HSE12 predicts that the (010) NaHgSe surface (space group C2/m, no. 12) (8.0-Å-thick slab) has an electron affinity of 2.6 eV.